At the collision-limit rate theory on PW6B95-D3(BJ)//ωB97X-D3(BJ) level, the gas-phase ligand-exchange reaction ZrF4 + Al(C2H5)3 → Zr(C2H5)F3 + Al(C2H5)2F (remark: not checked against measurements; no saddle was found, and the real rate may be far lower; the pair may be trapped as a complex) shows a log10 k∞ at 100 °C (upper limit, k∞ in cm³ molecule⁻¹ s⁻¹) of -9.9, a log10 k∞ at 200 °C (upper limit, k∞ in cm³ molecule⁻¹ s⁻¹) of -9.7, a log10 k∞ at 300 °C (upper limit, k∞ in cm³ molecule⁻¹ s⁻¹) of -9.6 and a log10 k∞ at 400 °C (upper limit, k∞ in cm³ molecule⁻¹ s⁻¹) of -9.5.
At the collision theory for hard spheres 5 Å across level, NbCl5 + SiCl3 → NbCl4 + SiCl4 (abstraction, gas phase) (remark: not checked against measurements; no saddle was found, and the real rate may be far lower) shows a log10 k∞ at 100 °C (upper limit, k∞ in cm³ molecule⁻¹ s⁻¹) of -9.6, a log10 k∞ at 200 °C (upper limit, k∞ in cm³ molecule⁻¹ s⁻¹) of -9.6, a log10 k∞ at 300 °C (upper limit, k∞ in cm³ molecule⁻¹ s⁻¹) of -9.5 and a log10 k∞ at 400 °C (upper limit, k∞ in cm³ molecule⁻¹ s⁻¹) of -9.5.
According to collision-limit rate theory on PW6B95-D3(BJ)//ωB97X-D3(BJ), the gas-phase reaction Hf(N(CH3)2)4 + SiH(NH2)3 → HfH(N(CH3)2)3 + Si(NH2)3(N(CH3)2) (second reactant: a molecular model of a hydride on nitride; surface modeled: silicon nitride) (remark: not checked against measurements; no saddle was found, and the real rate may be far lower) has a log10 k∞ at 100 °C (upper limit, k∞ in cm³ molecule⁻¹ s⁻¹) of -13.8, a log10 k∞ at 200 °C (upper limit, k∞ in cm³ molecule⁻¹ s⁻¹) of -12.9, a log10 k∞ at 300 °C (upper limit, k∞ in cm³ molecule⁻¹ s⁻¹) of -12.3 and a log10 k∞ at 400 °C (upper limit, k∞ in cm³ molecule⁻¹ s⁻¹) of -11.9.
At the collision-limit rate theory on CCSD(T)//ωB97X-D3(BJ) level, the gas-phase ligand-exchange reaction ScBr3 + AlH3 → ScHBr2 + AlH2Br (remark: not checked against measurements; no saddle was found, and the real rate may be far lower; the pair may be trapped as a complex) shows a log10 k∞ at 100 °C (upper limit, k∞ in cm³ molecule⁻¹ s⁻¹) of -17.0, a log10 k∞ at 200 °C (upper limit, k∞ in cm³ molecule⁻¹ s⁻¹) of -15.0, a log10 k∞ at 300 °C (upper limit, k∞ in cm³ molecule⁻¹ s⁻¹) of -13.6 and a log10 k∞ at 400 °C (upper limit, k∞ in cm³ molecule⁻¹ s⁻¹) of -12.7.
At the collision-limit rate theory on PBE0-D3(BJ)//ωB97X-D3(BJ) level, the gas-phase ligand-exchange reaction Al(CH3)2Cl + AlI3 → Al(CH3)2I + AlClI2 (remark: not checked against measurements; no saddle was found, and the real rate may be far lower) shows a log10 k∞ at 100 °C (upper limit, k∞ in cm³ molecule⁻¹ s⁻¹) of -9.9, a log10 k∞ at 200 °C (upper limit, k∞ in cm³ molecule⁻¹ s⁻¹) of -9.8, a log10 k∞ at 300 °C (upper limit, k∞ in cm³ molecule⁻¹ s⁻¹) of -9.7 and a log10 k∞ at 400 °C (upper limit, k∞ in cm³ molecule⁻¹ s⁻¹) of -9.6.
At the collision-limit rate theory on r2SCAN-D4//ωB97X-D3(BJ) level, the gas-phase ligand exchange CuCl + SiH3N(CH3)2 → Cu(N(CH3)2) + SiH3Cl (remark: not checked against measurements; no saddle was found, and the real rate may be far lower; the pair may be trapped as a complex) shows a log10 k∞ at 100 °C (upper limit, k∞ in cm³ molecule⁻¹ s⁻¹) of -21.3, a log10 k∞ at 200 °C (upper limit, k∞ in cm³ molecule⁻¹ s⁻¹) of -18.7, a log10 k∞ at 300 °C (upper limit, k∞ in cm³ molecule⁻¹ s⁻¹) of -17.0 and a log10 k∞ at 400 °C (upper limit, k∞ in cm³ molecule⁻¹ s⁻¹) of -15.8.
According to collision theory for hard spheres 5 Å across, the gas-phase abstraction Ru(C2H5)Cp(CO)2 + Cl → Ru(C2H4)Cp(CO)2 + HCl (remark: not checked against measurements; no saddle was found, and the real rate may be far lower) has a log10 k∞ at 100 °C (upper limit, k∞ in cm³ molecule⁻¹ s⁻¹) of -9.4, a log10 k∞ at 200 °C (upper limit, k∞ in cm³ molecule⁻¹ s⁻¹) of -9.4, a log10 k∞ at 300 °C (upper limit, k∞ in cm³ molecule⁻¹ s⁻¹) of -9.3 and a log10 k∞ at 400 °C (upper limit, k∞ in cm³ molecule⁻¹ s⁻¹) of -9.3.
At the collision-limit rate theory on ωB97M-V//ωB97X-D3(BJ) level, the gas-phase ligand exchange TiF4 + AlCl3 → TiClF3 + AlCl2F (remark: not checked against measurements; no saddle was found, and the real rate may be far lower) shows a log10 k∞ at 100 °C (upper limit, k∞ in cm³ molecule⁻¹ s⁻¹) of -9.8, a log10 k∞ at 200 °C (upper limit, k∞ in cm³ molecule⁻¹ s⁻¹) of -9.7, a log10 k∞ at 300 °C (upper limit, k∞ in cm³ molecule⁻¹ s⁻¹) of -9.6 and a log10 k∞ at 400 °C (upper limit, k∞ in cm³ molecule⁻¹ s⁻¹) of -9.5.
According to collision-limit rate theory on PBE0-D3(BJ)//ωB97X-D3(BJ), the reaction AlCl3(g) + SiH3N(CH3)2(g) → Al(N(CH3)2)Cl2(g) + SiH3Cl(g) (ligand exchange) (remark: not checked against measurements; no saddle was found, and the real rate may be far lower; the pair may be trapped as a complex) has a log10 k∞ at 100 °C (upper limit, k∞ in cm³ molecule⁻¹ s⁻¹) of -11.5, a log10 k∞ at 200 °C (upper limit, k∞ in cm³ molecule⁻¹ s⁻¹) of -11.1, a log10 k∞ at 300 °C (upper limit, k∞ in cm³ molecule⁻¹ s⁻¹) of -10.9 and a log10 k∞ at 400 °C (upper limit, k∞ in cm³ molecule⁻¹ s⁻¹) of -10.8.
At the collision-limit rate theory on ωB97M-V//ωB97X-D3(BJ) level, the gas-phase proton-transfer reaction SnCl2 + N2H4 → Sn(NH2NH)Cl + HCl (remark: this method missed its lab check on rates; no saddle was found, and the real rate may be far lower) shows a log10 k∞ at 100 °C (upper limit, k∞ in cm³ molecule⁻¹ s⁻¹) of -20.3, a log10 k∞ at 200 °C (upper limit, k∞ in cm³ molecule⁻¹ s⁻¹) of -18.1, a log10 k∞ at 300 °C (upper limit, k∞ in cm³ molecule⁻¹ s⁻¹) of -16.7 and a log10 k∞ at 400 °C (upper limit, k∞ in cm³ molecule⁻¹ s⁻¹) of -15.6.
At the collision theory for hard spheres 5 Å across level, NbBr5 + SiH3 → NbBr4 + SiH3Br (abstraction, gas phase) (remark: not checked against measurements; no saddle was found, and the real rate may be far lower) shows a log10 k∞ at 100 °C (upper limit, k∞ in cm³ molecule⁻¹ s⁻¹) of -9.4, a log10 k∞ at 200 °C (upper limit, k∞ in cm³ molecule⁻¹ s⁻¹) of -9.3, a log10 k∞ at 300 °C (upper limit, k∞ in cm³ molecule⁻¹ s⁻¹) of -9.3 and a log10 k∞ at 400 °C (upper limit, k∞ in cm³ molecule⁻¹ s⁻¹) of -9.3.
According to collision theory for hard spheres 5 Å across, the gas-phase ligand exchange MoCl5 + AlH3 → MoHCl4 + AlH2Cl (remark: not checked against measurements; no saddle was found, and the real rate may be far lower; the pair may be trapped as a complex) has a log10 k∞ at 100 °C (upper limit, k∞ in cm³ molecule⁻¹ s⁻¹) of -9.4, a log10 k∞ at 200 °C (upper limit, k∞ in cm³ molecule⁻¹ s⁻¹) of -9.3, a log10 k∞ at 300 °C (upper limit, k∞ in cm³ molecule⁻¹ s⁻¹) of -9.3 and a log10 k∞ at 400 °C (upper limit, k∞ in cm³ molecule⁻¹ s⁻¹) of -9.2.
At the collision theory for hard spheres 5 Å across level, the gas-phase ligand-exchange reaction Nb(CH3O)5 + AlH3 → NbH(CH3O)4 + AlH2(CH3O) (remark: not checked against measurements; no saddle was found, and the real rate may be far lower; the pair may be trapped as a complex) shows a log10 k∞ at 100 °C (upper limit, k∞ in cm³ molecule⁻¹ s⁻¹) of -9.4, a log10 k∞ at 200 °C (upper limit, k∞ in cm³ molecule⁻¹ s⁻¹) of -9.3, a log10 k∞ at 300 °C (upper limit, k∞ in cm³ molecule⁻¹ s⁻¹) of -9.3 and a log10 k∞ at 400 °C (upper limit, k∞ in cm³ molecule⁻¹ s⁻¹) of -9.2.
According to collision-limit rate theory on ωB97M-V//ωB97X-D3(BJ), the gas-phase protolysis ScCl3 + HI → ScCl2I + HCl (remark: this method missed its lab check on rates; no saddle was found, and the real rate may be far lower) has a log10 k∞ at 100 °C (upper limit, k∞ in cm³ molecule⁻¹ s⁻¹) of -11.0, a log10 k∞ at 200 °C (upper limit, k∞ in cm³ molecule⁻¹ s⁻¹) of -10.6, a log10 k∞ at 300 °C (upper limit, k∞ in cm³ molecule⁻¹ s⁻¹) of -10.3 and a log10 k∞ at 400 °C (upper limit, k∞ in cm³ molecule⁻¹ s⁻¹) of -10.2.
At the collision-limit rate theory on r2SCAN-D4//ωB97X-D3(BJ) level, the gas-phase proton-transfer reaction InCl3 + CH3OH → In(CH3O)Cl2 + HCl (remark: the same calculation in ωB97M-V missed its lab check on rates; no saddle was found, and the real rate may be far lower) shows a log10 k∞ at 100 °C (upper limit, k∞ in cm³ molecule⁻¹ s⁻¹) of -20.0, a log10 k∞ at 200 °C (upper limit, k∞ in cm³ molecule⁻¹ s⁻¹) of -17.8, a log10 k∞ at 300 °C (upper limit, k∞ in cm³ molecule⁻¹ s⁻¹) of -16.3 and a log10 k∞ at 400 °C (upper limit, k∞ in cm³ molecule⁻¹ s⁻¹) of -15.2.
According to collision theory for hard spheres 5 Å across, the gas-phase ligand-exchange reaction GaF3 + Al(C2H5)3 → Ga(C2H5)F2 + Al(C2H5)2F (remark: not checked against measurements; no saddle was found, and the real rate may be far lower; the pair may be trapped as a complex) has a log10 k∞ at 100 °C (upper limit, k∞ in cm³ molecule⁻¹ s⁻¹) of -9.5, a log10 k∞ at 200 °C (upper limit, k∞ in cm³ molecule⁻¹ s⁻¹) of -9.5, a log10 k∞ at 300 °C (upper limit, k∞ in cm³ molecule⁻¹ s⁻¹) of -9.5 and a log10 k∞ at 400 °C (upper limit, k∞ in cm³ molecule⁻¹ s⁻¹) of -9.4.
At the collision-limit rate theory on PW6B95-D3(BJ)//ωB97X-D3(BJ) level, the gas-phase ligand-exchange reaction MoOF4 + Al(CH3)2Cl → MoOClF3 + Al(CH3)2F (remark: not checked against measurements; no saddle was found, and the real rate may be far lower) shows a log10 k∞ at 100 °C (upper limit, k∞ in cm³ molecule⁻¹ s⁻¹) of -9.6, a log10 k∞ at 200 °C (upper limit, k∞ in cm³ molecule⁻¹ s⁻¹) of -9.5, a log10 k∞ at 300 °C (upper limit, k∞ in cm³ molecule⁻¹ s⁻¹) of -9.5 and a log10 k∞ at 400 °C (upper limit, k∞ in cm³ molecule⁻¹ s⁻¹) of -9.4.
According to collision theory for hard spheres 5 Å across, the gas-phase protolysis Al(N(CH3)2)3 + CH3OH → Al(N(CH3)2)2(CH3O) + HN(CH3)2 (remark: not checked against measurements; no saddle was found, and the real rate may be far lower) has a log10 k∞ at 100 °C (upper limit, k∞ in cm³ molecule⁻¹ s⁻¹) of -9.4, a log10 k∞ at 200 °C (upper limit, k∞ in cm³ molecule⁻¹ s⁻¹) of -9.3, a log10 k∞ at 300 °C (upper limit, k∞ in cm³ molecule⁻¹ s⁻¹) of -9.3 and a log10 k∞ at 400 °C (upper limit, k∞ in cm³ molecule⁻¹ s⁻¹) of -9.2.
At the collision-limit rate theory on ωB97M-V//ωB97X-D3(BJ) level, the gas-phase ligand-exchange reaction NiCl2 + BH3 → NiHCl + BH2Cl (remark: not checked against measurements; no saddle was found, and the real rate may be far lower; the pair may be trapped as a complex) shows a log10 k∞ at 100 °C (upper limit, k∞ in cm³ molecule⁻¹ s⁻¹) of -13.8, a log10 k∞ at 200 °C (upper limit, k∞ in cm³ molecule⁻¹ s⁻¹) of -12.4, a log10 k∞ at 300 °C (upper limit, k∞ in cm³ molecule⁻¹ s⁻¹) of -11.5 and a log10 k∞ at 400 °C (upper limit, k∞ in cm³ molecule⁻¹ s⁻¹) of -10.9.
At the collision-limit rate theory on PBE0-D3(BJ)//ωB97X-D3(BJ) level, the gas-phase ligand exchange YCl3 + Si2H6 → YHCl2 + SiH3SiH2Cl (remark: not checked against measurements; no saddle was found, and the real rate may be far lower) shows a log10 k∞ at 100 °C (upper limit, k∞ in cm³ molecule⁻¹ s⁻¹) of -28.6, a log10 k∞ at 200 °C (upper limit, k∞ in cm³ molecule⁻¹ s⁻¹) of -24.1, a log10 k∞ at 300 °C (upper limit, k∞ in cm³ molecule⁻¹ s⁻¹) of -21.2 and a log10 k∞ at 400 °C (upper limit, k∞ in cm³ molecule⁻¹ s⁻¹) of -19.2.
At the collision-limit rate theory on PW6B95-D3(BJ)//ωB97X-D3(BJ) level, the gas-phase ligand-exchange reaction ScBr3 + Al(CH3)3 → Sc(CH3)Br2 + Al(CH3)2Br (remark: not checked against measurements; no saddle was found, and the real rate may be far lower; the pair may be trapped as a complex) shows a log10 k∞ at 100 °C (upper limit, k∞ in cm³ molecule⁻¹ s⁻¹) of -14.6, a log10 k∞ at 200 °C (upper limit, k∞ in cm³ molecule⁻¹ s⁻¹) of -13.2, a log10 k∞ at 300 °C (upper limit, k∞ in cm³ molecule⁻¹ s⁻¹) of -12.2 and a log10 k∞ at 400 °C (upper limit, k∞ in cm³ molecule⁻¹ s⁻¹) of -11.6.
At the collision theory for hard spheres 5 Å across level, the gas-phase insertion In(CH3)3 + SiF2 → In(SiF2CH3)(CH3)2 (remark: not checked against measurements; no saddle was found, and the real rate may be far lower; may be far slower at low pressure) shows a log10 k∞ at 100 °C (upper limit, k∞ in cm³ molecule⁻¹ s⁻¹) of -9.5, a log10 k∞ at 200 °C (upper limit, k∞ in cm³ molecule⁻¹ s⁻¹) of -9.4, a log10 k∞ at 300 °C (upper limit, k∞ in cm³ molecule⁻¹ s⁻¹) of -9.4 and a log10 k∞ at 400 °C (upper limit, k∞ in cm³ molecule⁻¹ s⁻¹) of -9.4.
According to collision-limit rate theory on PW6B95-D3(BJ)//ωB97X-D3(BJ), the gas-phase ligand-exchange reaction ScCl3 + Zn(C2H5)2 → Sc(C2H5)Cl2 + Zn(C2H5)Cl (remark: not checked against measurements; no saddle was found, and the real rate may be far lower) has a log10 k∞ at 100 °C (upper limit, k∞ in cm³ molecule⁻¹ s⁻¹) of -13.6, a log10 k∞ at 200 °C (upper limit, k∞ in cm³ molecule⁻¹ s⁻¹) of -12.6, a log10 k∞ at 300 °C (upper limit, k∞ in cm³ molecule⁻¹ s⁻¹) of -11.9 and a log10 k∞ at 400 °C (upper limit, k∞ in cm³ molecule⁻¹ s⁻¹) of -11.5.
According to collision theory for hard spheres 5 Å across, the oxidative addition Ru(C6H6)(g) + SiH2Cl2(g) → Ru(SiH2Cl)(C6H6)Cl(g) (remark: not checked against measurements; no saddle was found, and the real rate may be far lower; one step's saddle wasn't found in DFT; needs a change of spin, so may be far slower; may be far slower at low pressure) has an upper bound on log10(k∞/cm³ molecule⁻¹ s⁻¹) on the singlet surface at 100 °C of -9.6, an upper bound on log10(k∞/cm³ molecule⁻¹ s⁻¹) on the singlet surface at 200 °C of -9.5, an upper bound on log10(k∞/cm³ molecule⁻¹ s⁻¹) on the singlet surface at 300 °C of -9.5 and an upper bound on log10(k∞/cm³ molecule⁻¹ s⁻¹) on the singlet surface at 400 °C of -9.4.
According to collision theory for hard spheres 5 Å across, the gas-phase oxidative addition Ru(CH3)Cp(CO) + HI → RuH(CH3)CpI(CO) (remark: not checked against measurements; no saddle was found, and the real rate may be far lower; may be far slower at low pressure) has a log10 k∞ at 100 °C (upper limit, k∞ in cm³ molecule⁻¹ s⁻¹) of -9.6, a log10 k∞ at 200 °C (upper limit, k∞ in cm³ molecule⁻¹ s⁻¹) of -9.6, a log10 k∞ at 300 °C (upper limit, k∞ in cm³ molecule⁻¹ s⁻¹) of -9.5 and a log10 k∞ at 400 °C (upper limit, k∞ in cm³ molecule⁻¹ s⁻¹) of -9.5.
According to collision theory for hard spheres 5 Å across, the gas-phase oxidative addition IrCp + SiH4 → IrH(SiH3)Cp (remark: not checked against measurements; no saddle was found, and the real rate may be far lower; needs a change of spin, so may be far slower; may be far slower at low pressure) has an upper bound on log10(k∞/cm³ molecule⁻¹ s⁻¹) on the singlet surface at 100 °C of -9.4, an upper bound on log10(k∞/cm³ molecule⁻¹ s⁻¹) on the singlet surface at 200 °C of -9.3, an upper bound on log10(k∞/cm³ molecule⁻¹ s⁻¹) on the singlet surface at 300 °C of -9.3 and an upper bound on log10(k∞/cm³ molecule⁻¹ s⁻¹) on the singlet surface at 400 °C of -9.3.
At the collision-limit rate theory on CCSD(T)//ωB97X-D3(BJ) level, the gas-phase ligand-exchange reaction Al(CH3)2Cl + BH3 → AlH(CH3)Cl + BH2CH3 (remark: not checked against measurements; no saddle was found, and the real rate may be far lower; the pair may be trapped as a complex) shows a log10 k∞ at 100 °C (upper limit, k∞ in cm³ molecule⁻¹ s⁻¹) of -9.2, a log10 k∞ at 200 °C (upper limit, k∞ in cm³ molecule⁻¹ s⁻¹) of -9.2, a log10 k∞ at 300 °C (upper limit, k∞ in cm³ molecule⁻¹ s⁻¹) of -9.1 and a log10 k∞ at 400 °C (upper limit, k∞ in cm³ molecule⁻¹ s⁻¹) of -9.1.
According to collision-limit rate theory on ωB97M-V//ωB97X-D3(BJ), the gas-phase ligand exchange TaF5 + TiCl4 → TaClF4 + TiCl3F (remark: not checked against measurements; no saddle was found, and the real rate may be far lower) has a log10 k∞ at 100 °C (upper limit, k∞ in cm³ molecule⁻¹ s⁻¹) of -9.8, a log10 k∞ at 200 °C (upper limit, k∞ in cm³ molecule⁻¹ s⁻¹) of -9.7, a log10 k∞ at 300 °C (upper limit, k∞ in cm³ molecule⁻¹ s⁻¹) of -9.7 and a log10 k∞ at 400 °C (upper limit, k∞ in cm³ molecule⁻¹ s⁻¹) of -9.6.
At the collision theory for hard spheres 5 Å across level, TiI4 + SiH3 → TiI3 + SiH3I (abstraction, gas phase) (remark: not checked against measurements; no saddle was found, and the real rate may be far lower) shows a log10 k∞ at 100 °C (upper limit, k∞ in cm³ molecule⁻¹ s⁻¹) of -9.4, a log10 k∞ at 200 °C (upper limit, k∞ in cm³ molecule⁻¹ s⁻¹) of -9.3, a log10 k∞ at 300 °C (upper limit, k∞ in cm³ molecule⁻¹ s⁻¹) of -9.3 and a log10 k∞ at 400 °C (upper limit, k∞ in cm³ molecule⁻¹ s⁻¹) of -9.3.
At the collision-limit rate theory on ωB97M-V//ωB97X-D3(BJ) level, the gas-phase ligand exchange InCp + AlH3 → InH + AlH2Cp (remark: not checked against measurements; no saddle was found, and the real rate may be far lower; one step's saddle wasn't found in DFT) shows a log10 k∞ at 100 °C (upper limit, k∞ in cm³ molecule⁻¹ s⁻¹) of -19.4, a log10 k∞ at 200 °C (upper limit, k∞ in cm³ molecule⁻¹ s⁻¹) of -17.2, a log10 k∞ at 300 °C (upper limit, k∞ in cm³ molecule⁻¹ s⁻¹) of -15.7 and a log10 k∞ at 400 °C (upper limit, k∞ in cm³ molecule⁻¹ s⁻¹) of -14.6.
At the collision-limit rate theory on PBE0-D3(BJ)//ωB97X-D3(BJ) level, the gas-phase ligand-exchange reaction ScBr3 + AlH(CH3)2 → ScHBr2 + Al(CH3)2Br (remark: not checked against measurements; no saddle was found, and the real rate may be far lower; the pair may be trapped as a complex) shows a log10 k∞ at 100 °C (upper limit, k∞ in cm³ molecule⁻¹ s⁻¹) of -16.0, a log10 k∞ at 200 °C (upper limit, k∞ in cm³ molecule⁻¹ s⁻¹) of -14.3, a log10 k∞ at 300 °C (upper limit, k∞ in cm³ molecule⁻¹ s⁻¹) of -13.2 and a log10 k∞ at 400 °C (upper limit, k∞ in cm³ molecule⁻¹ s⁻¹) of -12.5.
At the collision-limit rate theory on r2SCAN-D4//ωB97X-D3(BJ) level, the gas-phase ligand-exchange reaction AlCl3 + BH3 → AlHCl2 + BH2Cl (remark: not checked against measurements; no saddle was found, and the real rate may be far lower) shows a log10 k∞ at 100 °C (upper limit, k∞ in cm³ molecule⁻¹ s⁻¹) of -14.7, a log10 k∞ at 200 °C (upper limit, k∞ in cm³ molecule⁻¹ s⁻¹) of -13.3, a log10 k∞ at 300 °C (upper limit, k∞ in cm³ molecule⁻¹ s⁻¹) of -12.4 and a log10 k∞ at 400 °C (upper limit, k∞ in cm³ molecule⁻¹ s⁻¹) of -11.7.